First-principles data

When ordered Sc<sub>0.5</sub>In<sub>0.5</sub>N [P3m1] (in the unit cell of ScGaN<sub>2</sub>) is calculated with GGA-PBE (remark: without LO-TO splitting), the top zone-centre optical mode is 650 cm^-1.
When In2Al4N5Sb [P3m1] (+2% biaxial strain in the (0001) plane) is calculated with LDA, the mean atomic volume is 14.4 Å³/atom.